Computed values

r²SCAN predicts that rhombohedral Cs3Ag3Bi2 (R-3m) has a theoretical density of 6.06 g/cc, a signed distance to the hull of all other phases (positive above) of 1 meV per atom and an E_coh per atom of 2.25 eV per atom.
r2SCAN+rVV10 gives orthorhombic HgCd2Se2S (Cmc2_1) a theoretical density of 6.21 g/cc, a signed distance to the hull of all other phases (positive above) of 29 meV per atom and an E_coh per atom of 2.54 eV per atom.
r²SCAN predicts that tetragonal LiCa2FeN2 (P4_2/mnm) has a theoretical density of 3.01 g/cc, a signed distance to the hull of all other phases (positive above) of 1 meV per atom and an E_coh per atom of 4.09 eV per atom.
r²SCAN predicts that orthorhombic Ti5MnCo6 (Cmmm) has a theoretical density of 6.85 g/cc, a signed distance to the hull of all other phases (positive above) of 3 meV per atom, an E_coh per atom of 4.99 eV per atom and a total DOS at the Fermi energy of 0.46 per eV per atom.
r²SCAN gives triclinic K4Bi2O5 (P-1) a theoretical density of 4.79 g/cc, a signed distance to the hull of all other phases (positive above) of 3 meV per atom and an E_coh per atom of 3.52 eV per atom.
r2SCAN+rVV10 gives Ag4CdGe2S7 (Cc) a theoretical density of 4.88 g/cc, a signed distance to the hull of all other phases (positive above) of 6 meV per atom and an E_coh per atom of 3.47 eV per atom.
r²SCAN predicts that hexagonal Ba5Ga5Sn (P-6m2) has a theoretical density of 5.59 g/cc, a signed distance to the hull of all other phases (positive above) of 9 meV per atom, an E_coh per atom of 3.11 eV per atom and a total DOS at the Fermi energy of 0.37 per eV per atom.
Experimentally, Co3Se4 (Fd-3m) has a density of 6.17 g/cm³ (bornhardtite). r²SCAN predicts that spinel Co3Se4 has a theoretical density of 6.58 g/cc, a signed distance to the hull of all other phases (positive above) of -21 meV per atom and an E_coh per atom of 3.81 eV per atom.
r²SCAN predicts that monoclinic Hf2TiN2 (C2/m) has a theoretical density of 11.06 g/cc, a signed distance to the hull of all other phases (positive above) of 26 meV per atom, an E_coh per atom of 7.05 eV per atom and a total DOS at the Fermi energy of 0.36 per eV per atom.
r2SCAN+rVV10 gives monoclinic CaPbCl4 (C2/m) a theoretical density of 3.69 g/cc, a signed distance to the hull of all other phases (positive above) of 65 meV per atom and an E_coh per atom of 3.83 eV per atom.
GGA-PBEsol predicts that monoclinic Hf4CO (P2_1/c) has a theoretical density of 13.33 g/cc, a signed distance to the hull of all other phases (positive above) of 47 meV per atom and a total DOS at the Fermi energy of 0.34 per eV per atom.
GGA-PBEsol predicts that trigonal Fe2Ga3 (P-3m1) has a theoretical density of 7.58 g/cc, a signed distance to the hull of all other phases (positive above) of 59 meV per atom and a total DOS at the Fermi energy of 0.46 per eV per atom.
r²SCAN predicts that monoclinic TbTi4N6 (C2/m) has a theoretical density of 5.73 g/cc, a signed distance to the hull of all other phases (positive above) of 78 meV per atom and a total DOS at the Fermi energy of 0.17 per eV per atom.
Measurements on SrCo2Al9 (P6/mmm) find a density of 3.49 g/cm³ (single crystal, measured density). r²SCAN gives hexagonal SrCo2Al9 (P6/mmm) a theoretical density of 3.58 g/cc, a signed distance to the hull of all other phases (positive above) of -53 meV per atom, an E_coh per atom of 4.03 eV per atom and a total DOS at the Fermi energy of 0.13 per eV per atom.
Experiment gives Nb2C (Fe2N type, P63/mmc) a density of 7800 kg/m³. GGA-PBEsol gives β-Nb2C (P-31m) a theoretical density of 7.97 g/cc, a signed distance to the hull of all other phases (positive above) of 9 meV per atom and a total DOS at the Fermi energy of 0.39 per eV per atom.
r2SCANh predicts that triclinic Y7MgNb8O32 (P1) has a theoretical density of 5.43 g/cc and a signed distance to the hull of all other phases (positive above) of 46 meV per atom.
r²SCAN predicts that cubic ScF2 (Fm-3m) (spin polarisation off) has a theoretical density of 3.88 g/cc, an E_coh per atom of 5.40 eV per atom and a total DOS at the Fermi energy of 1.206 per eV per atom.
PBE0 predicts that trigonal Ca3La2Ag3InF18 (P3) has a theoretical density of 5.38 g/cc and a signed distance to the hull of all other phases (positive above) of 28 meV per atom.
r²SCAN gives hexagonal Nb2MoGaC2 (P6_3/mmc) a theoretical density of 7.97 g/cc, a signed distance to the hull of all other phases (positive above) of 145 meV per atom, an E_coh per atom of 6.45 eV per atom and a total DOS at the Fermi energy of 0.45 per eV per atom.
HSE06+D3 gives trigonal Bi4As2Se3 (P-3m1) a theoretical density of 8.41 g/cc and a signed distance to the hull of all other phases (positive above) of 24 meV per atom.
r²SCAN gives orthorhombic Ti5Co6Cu (Immm) a theoretical density of 7.11 g/cc, a signed distance to the hull of all other phases (positive above) of 25 meV per atom, an E_coh per atom of 4.95 eV per atom and a total DOS at the Fermi energy of 0.40 per eV per atom.
When MnO2 (P42/mnm) is measured, the density is 5 g/cm³ (pyrolusite (beta, rutile type), approximate value) and the cohesive energy is 4.4716 eV per atom (tetragonal, 0 K). r2SCAN+rVV10 predicts that pyrolusite (MnO2) has a theoretical density of 5.29 g/cc and an E_coh per atom of 5.13 eV per atom.
r²SCAN gives monoclinic MgBe2Te3 (Cc) a theoretical density of 4.52 g/cc, a signed distance to the hull of all other phases (positive above) of 45 meV per atom and an E_coh per atom of 3.31 eV per atom.
GGA-PBEsol gives tetragonal La5InSe4 (I4/m) a theoretical density of 6.54 g/cc, a signed distance to the hull of all other phases (positive above) of 49 meV per atom and a total DOS at the Fermi energy of 0.45 per eV per atom.
r2SCAN+rVV10 gives Dy4Se3 (R-3m) a theoretical density of 8.40 g/cc, a signed distance to the hull of all other phases (positive above) of 25 meV per atom and a total DOS at the Fermi energy of 0.38 per eV per atom.
r2SCAN+rVV10 gives tetragonal SrMg4Ag2 (P4_2/mnm) a theoretical density of 4.04 g/cc, a signed distance to the hull of all other phases (positive above) of -15 meV per atom, an E_coh per atom of 2.41 eV per atom and a total DOS at the Fermi energy of 0.40 per eV per atom.
r²SCAN predicts that Pd3Au2Bi (P4/mmm) has a theoretical density of 14.56 g/cc, a signed distance to the hull of all other phases (positive above) of 40 meV per atom, an E_coh per atom of 3.70 eV per atom and a total DOS at the Fermi energy of 0.31 per eV per atom.
r²SCAN predicts that triclinic Ag8Hg3RhGe4Te8S8 (P1) has a theoretical density of 6.11 g/cc, a signed distance to the hull of all other phases (positive above) of 98 meV per atom, an E_coh per atom of 2.89 eV per atom and a total DOS at the Fermi energy of 0.14 per eV per atom.
r²SCAN predicts that Y6Sb5Se (C2/m) has a theoretical density of 5.84 g/cc, a signed distance to the hull of all other phases (positive above) of -6 meV per atom, an E_coh per atom of 4.85 eV per atom and a total DOS at the Fermi energy of 0.19 per eV per atom.
r2SCAN+U predicts that tetragonal Li3UO4 (I4/mmm) has a theoretical density of 6.41 g/cc and a signed distance to the hull of all other phases (positive above) of -35 meV per atom.
r2SCAN+rVV10 predicts that orthorhombic In4Te3 (Pnnm) has a theoretical density of 6.22 g/cc, a signed distance to the hull of all other phases (positive above) of -1 meV per atom and an E_coh per atom of 2.96 eV per atom.
As measured, TeO2 (P41212) has a density of 5.89 g/cm³ (288 to 298 K) and a cohesive energy of 3.57 eV per atom (heats of formation). r²SCAN gives alpha-TeO2 (spin polarisation off) a theoretical density of 5.86 g/cc and an E_coh per atom of 3.71 eV per atom.